Computed values

[PBEsol] Ag₂CdMgCs₂S₄ (C222, No. 21) (remark: doubtful): harmonic mean of the directional hole effective masses = 1.212 m_0
[PBEsol] Nb₂BaLi₂O₇ (I4/mmm, No. 139): harmonic mean of the directional hole effective masses = 1.488 m_0
[r2SCAN+rVV10] KLiCrO4 (I-4), +1% biaxial strain in the (001) plane (remark: doubtful): harmonic mean of the directional hole effective masses = 6.080 m_0
[r2SCAN+D3(BJ)-ATM] C₅H₄F₂OS₂ (C2/c, No. 15) (remark: doubtful): harmonic mean of the directional hole effective masses = 3.903 m_0
[LDA] Cs2MnF4 (I4/mmm) (remark: not the ground state): harmonic mean of the directional hole effective masses = 1.164 m_0, largest local spin magnetic moment μ_spin = 4.527 Bohr magnetons
[r²SCAN] zinc-blende CdSe (F-43m): harmonic mean of the directional hole effective masses = 0.228 m_0, Voigt–Reuss–Hill shear modulus = 15.32 GPa, modulus of elasticity (Hill average) = 41.87 GPa, elastic stiffness constant C11 = 63.52 GPa, elastic stiffness constant C12 = 46.49 GPa [measured: CdSe (F-43m): Young's modulus = 53 GPa (film, on GaSb (211)B substrate, nanoindentation); CdSe (P63mc): hole mass = 0.6 m_e (density-of-states), shear modulus = 15 GPa (polycrystal, 298 K)]
[LMBJ] SnZnNa₂Se₄ (I-42m, No. 121), at 1 GPa: harmonic mean of the directional hole effective masses = 0.755 m_0
[LDA] Ag₂KCs₃As₂ (Pm, No. 6), on the lattice of Cs3KAg2P2: harmonic mean of the directional hole effective masses = 1.595 m_0
[r²SCAN] NiGaF5 (Immm), on the lattice of ZnGaF5 (remark: doubtful): harmonic mean of the directional hole effective masses = 8.537 m_0
[r2SCAN+D3(BJ)-ATM] C₇H₅Br₂NO₂ (P-1, No. 2), at 2 GPa: harmonic mean of the directional hole effective masses = 2.358 m_0
[PBEsol] CaCN2 (P63/mmc): harmonic mean of the directional hole effective masses = 0.837 m_0, Voigt–Reuss–Hill shear modulus = 19.05 GPa, modulus of elasticity (Hill average) = 52.69 GPa, elastic stiffness constant C11 = 103.2 GPa, elastic stiffness constant C12 = 39.94 GPa
[BEEF-vdW] AlGeTaO₆ (P4₂nm, No. 102), +3% uniaxial strain along [001], other dimensions held: harmonic mean of the directional hole effective masses = 1.683 m_0
[PBEsol] y-yttrium disilicate, +2% biaxial strain in the (001) plane (remark: doubtful): harmonic mean of the directional hole effective masses = 4.033 m_0
[rev-vdW-DF2] gold(III) chloride (P2₁/c, No. 14): harmonic mean of the directional hole effective masses = 1.832 m_0
[LDA] MgSnS3 (R-3): harmonic mean of the directional hole effective masses = 0.747 m_0
[PBEsol] Li2MnSnSe4 (I-4), +1.5% biaxial strain in the (110) plane: harmonic mean of the directional hole effective masses = 1.175 m_0, largest local spin magnetic moment μ_spin = 4.131 Bohr magnetons, E(ε) − E(0) = 1.709 meV atom⁻¹, average in-plane stress (tensile positive) = 0.791 GPa